DFT results

r2SCAN meta-GGA run on Ga-site Mg with added H close to the a-SiO2/a-InGaZnO4 interface, 2.7 Å into the amorphous InGaZnO4 from interface 1 (remark: one site in one model; one charge is only metastable; the glass itself may hold the carrier; the same calculation in HSE06 missed its lab check) finished: ε(+1/0) − E_VBM, a-InGaZnO4 = -0.27 eV